Al6P4AsSb (space group Cm, monoclinic) by DFT-PBE → volume per atom 23 Å3/atom